Calculated properties

According to r²SCAN+rVV10, PdPt$_{4}$Sb$_{2}$ (P4/mmm, No. 123) has a spin polarisation of the current, negative for the minority spin of 0.00 %, a root-mean-square Fermi velocity of 6.31 10⁵ m/s, a lowest plasma frequency of any direction of 4.68 eV, a resistivity times mean free path of 12.8 10⁻¹⁶ Ω m², a resistivity times mean free path, along the best axis of 10.4 10⁻¹⁶ Ω m² and a resistivity times mean free path, along the worst axis of 14.5 10⁻¹⁶ Ω m².
At the r²SCAN level, LiRu6P4 (P-6m2) shows a spin polarisation of the current, negative for the minority spin of 0.00 %, a lowest plasma frequency of any direction of 2.19 eV, a highest plasma frequency of any direction of 3.96 eV, a resistivity times mean free path of 20.6 10⁻¹⁶ Ω m², a resistivity times mean free path, along the best axis of 11.0 10⁻¹⁶ Ω m² and a resistivity times mean free path, along the worst axis of 36.8 10⁻¹⁶ Ω m².
At the r²SCAN level, AgIn$_{3}$ (R$\bar{3}$m, No. 166) shows a spin polarisation of the current, negative for the minority spin of 0.00 %, a lowest plasma frequency of any direction of 6.13 eV, a highest plasma frequency of any direction of 8.58 eV, a resistivity times mean free path of 10.3 10⁻¹⁶ Ω m², a resistivity times mean free path, along the best axis of 8.8 10⁻¹⁶ Ω m² and a resistivity times mean free path, along the worst axis of 15.8 10⁻¹⁶ Ω m².
According to r²SCAN+rVV10, Au$_{4}$HgIn$_{3}$ (Pmm2, No. 25) has a spin polarisation of the current, negative for the minority spin of 0.00 %, a root-mean-square Fermi velocity of 10.63 10⁵ m/s, a lowest plasma frequency of any direction of 6.42 eV, a resistivity times mean free path of 12.1 10⁻¹⁶ Ω m², a resistivity times mean free path, along the best axis of 10.4 10⁻¹⁶ Ω m² and a resistivity times mean free path, along the worst axis of 13.6 10⁻¹⁶ Ω m².
At the r²SCAN level, AlTa (Cmmm, No. 65) shows a spin polarisation of the current, negative for the minority spin of 0.00 %, a lowest plasma frequency of any direction of 4.42 eV, a highest plasma frequency of any direction of 6.16 eV, a resistivity times mean free path of 13.7 10⁻¹⁶ Ω m², a resistivity times mean free path, along the best axis of 10.5 10⁻¹⁶ Ω m² and a resistivity times mean free path, along the worst axis of 17.8 10⁻¹⁶ Ω m².
According to r²SCAN, P$_{4}$Ru$_{6}$Ti (P$\bar{6}$m2, No. 187) has a spin polarisation of the current, negative for the minority spin of 0.00 %, a lowest plasma frequency of any direction of 1.76 eV, a highest plasma frequency of any direction of 3.99 eV, a resistivity times mean free path of 22.8 10⁻¹⁶ Ω m², a resistivity times mean free path, along the best axis of 11.0 10⁻¹⁶ Ω m² and a resistivity times mean free path, along the worst axis of 49.0 10⁻¹⁶ Ω m².
According to r²SCAN, C14 Be$_{2}$V (P6$_{3}$/mmc, No. 194) has a spin polarisation of the current, negative for the minority spin of 0.00 %, a lowest plasma frequency of any direction of 2.76 eV, a highest plasma frequency of any direction of 2.92 eV, a resistivity times mean free path of 15.4 10⁻¹⁶ Ω m², a resistivity times mean free path, along the best axis of 14.3 10⁻¹⁶ Ω m² and a resistivity times mean free path, along the worst axis of 18.1 10⁻¹⁶ Ω m².
According to r²SCAN, CaHf3N4 (R-3m) has a spin polarisation of the current, negative for the minority spin of 0.00 %, a lowest plasma frequency of any direction of 3.95 eV, a highest plasma frequency of any direction of 5.36 eV, a resistivity times mean free path of 15.7 10⁻¹⁶ Ω m², a resistivity times mean free path, along the best axis of 13.2 10⁻¹⁶ Ω m² and a resistivity times mean free path, along the worst axis of 25.6 10⁻¹⁶ Ω m².
At the r²SCAN level, Rh4Zn3Sb (Im-3m) shows a spin polarisation of the current, negative for the minority spin of 0.00 %, a lowest plasma frequency of any direction of 4.17 eV, a highest plasma frequency of any direction of 4.17 eV, a resistivity times mean free path of 21.7 10⁻¹⁶ Ω m², a resistivity times mean free path, along the best axis of 21.7 10⁻¹⁶ Ω m² and a resistivity times mean free path, along the worst axis of 21.7 10⁻¹⁶ Ω m².
At the r²SCAN level, BiC$_{3}$Ti$_{4}$ (R$\bar{3}$m, No. 166) shows a spin polarisation of the current, negative for the minority spin of 0.00 %, a lowest plasma frequency of any direction of 1.89 eV, a highest plasma frequency of any direction of 4.43 eV, a resistivity times mean free path of 16.6 10⁻¹⁶ Ω m², a resistivity times mean free path, along the best axis of 12.6 10⁻¹⁶ Ω m² and a resistivity times mean free path, along the worst axis of 46.8 10⁻¹⁶ Ω m².
At the r²SCAN level, S$_{2}$SnTa (P6$_{3}$/mmc, No. 194) shows a spin polarisation of the current, negative for the minority spin of 0.00 %, a lowest plasma frequency of any direction of 2.52 eV, a highest plasma frequency of any direction of 5.01 eV, a resistivity times mean free path of 25.2 10⁻¹⁶ Ω m², a resistivity times mean free path, along the best axis of 19.3 10⁻¹⁶ Ω m² and a resistivity times mean free path, along the worst axis of 65.8 10⁻¹⁶ Ω m².
According to r²SCAN, As$_{3}$SeZr$_{2}$ (P4mm, No. 99) has a spin polarisation of the current, negative for the minority spin of 0.00 %, a lowest plasma frequency of any direction of 1.24 eV, a highest plasma frequency of any direction of 5.80 eV, a resistivity times mean free path of 21.8 10⁻¹⁶ Ω m², a resistivity times mean free path, along the best axis of 15.1 10⁻¹⁶ Ω m² and a resistivity times mean free path, along the worst axis of 199.0 10⁻¹⁶ Ω m².
According to r²SCAN, MgTi3 (P63/mmc) has a spin polarisation of the current, negative for the minority spin of 0.00 %, a lowest plasma frequency of any direction of 1.45 eV, a highest plasma frequency of any direction of 2.55 eV, a resistivity times mean free path of 43.3 10⁻¹⁶ Ω m², a resistivity times mean free path, along the best axis of 26.3 10⁻¹⁶ Ω m² and a resistivity times mean free path, along the worst axis of 64.0 10⁻¹⁶ Ω m².
At the r²SCAN+rVV10 level, NbPd2Te3 (P21/m) shows a spin polarisation of the current, negative for the minority spin of 0.00 %, a root-mean-square Fermi velocity of 3.11 10⁵ m/s, a lowest plasma frequency of any direction of 1.12 eV, a resistivity times mean free path of 33.8 10⁻¹⁶ Ω m², a resistivity times mean free path, along the best axis of 18.1 10⁻¹⁶ Ω m² and a resistivity times mean free path, along the worst axis of 116.2 10⁻¹⁶ Ω m².
According to r²SCAN, CaGaGe (P63/mmc) has a spin polarisation of the current, negative for the minority spin of 0.00 %, a lowest plasma frequency of any direction of 1.82 eV, a highest plasma frequency of any direction of 2.99 eV, a resistivity times mean free path of 45.1 10⁻¹⁶ Ω m², a resistivity times mean free path, along the best axis of 28.2 10⁻¹⁶ Ω m² and a resistivity times mean free path, along the worst axis of 64.4 10⁻¹⁶ Ω m².
According to r²SCAN, Nb2S (C2/m) has a spin polarisation of the current, negative for the minority spin of 0.00 %, a lowest plasma frequency of any direction of 2.44 eV, a highest plasma frequency of any direction of 2.78 eV, a resistivity times mean free path of 22.5 10⁻¹⁶ Ω m², a resistivity times mean free path, along the best axis of 20.6 10⁻¹⁶ Ω m² and a resistivity times mean free path, along the worst axis of 24.8 10⁻¹⁶ Ω m².
At the r²SCAN level, InRuSc$_{2}$ (P4/mmm, No. 123) shows a spin polarisation of the current, negative for the minority spin of 0.00 %, a lowest plasma frequency of any direction of 3.71 eV, a highest plasma frequency of any direction of 5.35 eV, a resistivity times mean free path of 18.2 10⁻¹⁶ Ω m², a resistivity times mean free path, along the best axis of 12.4 10⁻¹⁶ Ω m² and a resistivity times mean free path, along the worst axis of 23.6 10⁻¹⁶ Ω m².
According to r²SCAN, TiGe (Pnma) has a spin polarisation of the current, negative for the minority spin of 0.00 %, a lowest plasma frequency of any direction of 1.98 eV, a highest plasma frequency of any direction of 2.06 eV, a resistivity times mean free path of 44.8 10⁻¹⁶ Ω m², a resistivity times mean free path, along the best axis of 43.7 10⁻¹⁶ Ω m² and a resistivity times mean free path, along the worst axis of 45.8 10⁻¹⁶ Ω m².
At the r²SCAN+rVV10 level, Bi$_{4}$GaTe$_{7}$ (P$\bar{3}$m1, No. 164) shows a spin polarisation of the current, negative for the minority spin of 0.00 %, a root-mean-square Fermi velocity of 1.94 10⁵ m/s, a lowest plasma frequency of any direction of 0.95 eV, a resistivity times mean free path of 76.7 10⁻¹⁶ Ω m², a resistivity times mean free path, along the best axis of 68.1 10⁻¹⁶ Ω m² and a resistivity times mean free path, along the worst axis of 102.4 10⁻¹⁶ Ω m².
At the r²SCAN level, BiNbTi$_{2}$ (P4$_{2}$/mmc, No. 131) shows a spin polarisation of the current, negative for the minority spin of -25 %, a lowest plasma frequency of any direction of 2.75 eV, a highest plasma frequency of any direction of 3.00 eV, a resistivity times mean free path of 18.1 10⁻¹⁶ Ω m², a resistivity times mean free path, along the best axis of 17.5 10⁻¹⁶ Ω m² and a resistivity times mean free path, along the worst axis of 19.5 10⁻¹⁶ Ω m².
According to r²SCAN, Ti4NbN4 (I4/m) has a spin polarisation of the current, negative for the minority spin of 0.00 %, a lowest plasma frequency of any direction of 2.77 eV, a highest plasma frequency of any direction of 4.07 eV, a resistivity times mean free path of 14.6 10⁻¹⁶ Ω m², a resistivity times mean free path, along the best axis of 12.3 10⁻¹⁶ Ω m² and a resistivity times mean free path, along the worst axis of 23.5 10⁻¹⁶ Ω m².
At the r²SCAN+rVV10 level, PtSbTe (P2$_{1}$3, No. 198) shows a spin polarisation of the current, negative for the minority spin of 0.00 %, a root-mean-square Fermi velocity of 6.06 10⁵ m/s, a lowest plasma frequency of any direction of 4.03 eV, a resistivity times mean free path of 19.0 10⁻¹⁶ Ω m², a resistivity times mean free path, along the best axis of 19.0 10⁻¹⁶ Ω m² and a resistivity times mean free path, along the worst axis of 19.0 10⁻¹⁶ Ω m².
At the r²SCAN level, Rh$_{4}$Ru (R$\bar{3}$m, No. 166) shows a spin polarisation of the current, negative for the minority spin of 0.00 %, a lowest plasma frequency of any direction of 6.95 eV, a highest plasma frequency of any direction of 9.12 eV, a resistivity times mean free path of 4.1 10⁻¹⁶ Ω m², a resistivity times mean free path, along the best axis of 3.6 10⁻¹⁶ Ω m² and a resistivity times mean free path, along the worst axis of 6.0 10⁻¹⁶ Ω m².
According to r²SCAN, N$_{4}$ScZr$_{4}$ (I4/m, No. 87) has a spin polarisation of the current, negative for the minority spin of 0.00 %, a lowest plasma frequency of any direction of 3.68 eV, a highest plasma frequency of any direction of 4.85 eV, a resistivity times mean free path of 15.3 10⁻¹⁶ Ω m², a resistivity times mean free path, along the best axis of 12.4 10⁻¹⁶ Ω m² and a resistivity times mean free path, along the worst axis of 17.3 10⁻¹⁶ Ω m².
At the r²SCAN+rVV10 level, AsCs$_{2}$HgI$_{6}$ (Fm$\bar{3}$m, No. 225) shows a spin polarisation of the current, negative for the minority spin of 0.00 %, a root-mean-square Fermi velocity of 7.47 10⁵ m/s, a lowest plasma frequency of any direction of 2.73 eV, a resistivity times mean free path of 51.8 10⁻¹⁶ Ω m², a resistivity times mean free path, along the best axis of 51.8 10⁻¹⁶ Ω m² and a resistivity times mean free path, along the worst axis of 51.8 10⁻¹⁶ Ω m².
According to r²SCAN, AlCZr$_{3}$ (Pm$\bar{3}$m, No. 221) has a spin polarisation of the current, negative for the minority spin of 0.00 %, a lowest plasma frequency of any direction of 3.51 eV, a highest plasma frequency of any direction of 3.51 eV, a resistivity times mean free path of 18.6 10⁻¹⁶ Ω m², a resistivity times mean free path, along the best axis of 18.6 10⁻¹⁶ Ω m² and a resistivity times mean free path, along the worst axis of 18.6 10⁻¹⁶ Ω m².
At the r²SCAN level, Al$_{10}$Ru$_{2}$Y (Cmcm, No. 63) shows a spin polarisation of the current, negative for the minority spin of 0.00 %, a lowest plasma frequency of any direction of 2.00 eV, a highest plasma frequency of any direction of 2.25 eV, a resistivity times mean free path of 39.8 10⁻¹⁶ Ω m², a resistivity times mean free path, along the best axis of 36.9 10⁻¹⁶ Ω m² and a resistivity times mean free path, along the worst axis of 46.1 10⁻¹⁶ Ω m².
At the r²SCAN level, Ti3NbC4 (Pm-3m) shows a spin polarisation of the current, negative for the minority spin of 0.00 %, a lowest plasma frequency of any direction of 5.03 eV, a highest plasma frequency of any direction of 5.03 eV, a resistivity times mean free path of 13.2 10⁻¹⁶ Ω m², a resistivity times mean free path, along the best axis of 13.2 10⁻¹⁶ Ω m² and a resistivity times mean free path, along the worst axis of 13.2 10⁻¹⁶ Ω m².
According to r²SCAN, Al$_{3}$CaMg (I$\bar{4}$m2, No. 119) has a spin polarisation of the current, negative for the minority spin of 0.00 %, a lowest plasma frequency of any direction of 2.96 eV, a highest plasma frequency of any direction of 4.94 eV, a resistivity times mean free path of 22.7 10⁻¹⁶ Ω m², a resistivity times mean free path, along the best axis of 18.1 10⁻¹⁶ Ω m² and a resistivity times mean free path, along the worst axis of 45.9 10⁻¹⁶ Ω m².
At the r²SCAN level, theta-Ni2Si (P63/mmc) shows a spin polarisation of the current, negative for the minority spin of 0.00 %, a lowest plasma frequency of any direction of 4.58 eV, a highest plasma frequency of any direction of 5.87 eV, a resistivity times mean free path of 8.3 10⁻¹⁶ Ω m², a resistivity times mean free path, along the best axis of 7.5 10⁻¹⁶ Ω m² and a resistivity times mean free path, along the worst axis of 10.5 10⁻¹⁶ Ω m².
At the r²SCAN level, Y2Ga3 (I4/mmm) shows a spin polarisation of the current, negative for the minority spin of 0.00 %, a lowest plasma frequency of any direction of 3.00 eV, a highest plasma frequency of any direction of 6.21 eV, a resistivity times mean free path of 15.0 10⁻¹⁶ Ω m², a resistivity times mean free path, along the best axis of 11.9 10⁻¹⁶ Ω m² and a resistivity times mean free path, along the worst axis of 31.0 10⁻¹⁶ Ω m².
At the r²SCAN level, N$_{4}$Ti$_{4}$V (I4/m, No. 87) shows a spin polarisation of the current, negative for the minority spin of -18 %, a lowest plasma frequency of any direction of 3.50 eV, a highest plasma frequency of any direction of 3.51 eV, a resistivity times mean free path of 15.9 10⁻¹⁶ Ω m², a resistivity times mean free path, along the best axis of 15.7 10⁻¹⁶ Ω m² and a resistivity times mean free path, along the worst axis of 16.0 10⁻¹⁶ Ω m².